First-principles data

Li substituting for Fe (next to 8 Fe) in Fe11Si5 (space group Pm-3m) (1 in 22) was studied in r2SCAN, where its substitution energy E_sub equals 0.99 eV.
A (11-20)-oriented film of ZnPd2Ba6 (ca. 8 Å thick, in the ordered crystal's own setting, outermost Ba sites occupied by Sr) was studied in vdW-DF3-opt2, where its electron work function equals 2.63 eV.
A Mo-for-Zn substitution in ZnN6 (space group C2, no. 5) (12.5% Mo substitution) was studied in r2SCAN, where its cell parameter a equals 11.23 Å, its unit cell dimension b equals 5.351 Å, its unit-cell edge length c equals 7.196 Å and its relative change in volume per atom equals 0.196 %.
YZrTiNi9 (space group R3m) was studied in HSE06, where its calculated VBM–CBM gap equals 0.00 eV.
Within r2SCAN, Au3Pd(10-10) (space group P6_3/mmc, no. 194) (film 9.8 angstroms in thickness) is found to have an electron work function of 5.25 eV.
AlFeCrW(110) (space group F-43m, no. 216) (film 8.3 angstroms in thickness) was studied in r2SCAN (remark: doubtful), where its electron work function equals 4.88 eV.
A (110)-oriented film of Ru3Ti5 (approx. thickness 9 Å, Mn instead of the outermost Ru) was studied in PBEsol, where its density of states within about 0.2 eV of the Fermi energy equals 0.970 states/eV per atom.
A neutral vacant Ti site in TiHf5N6 (space group P-6m2, no. 187) (48-atom cell, μi = μi(pure element)) was studied in HSE06 (remark: doubtful: it includes the strain energy of another functional's geometry), where its defect formation enthalpy ΔHf equals 4.30 eV.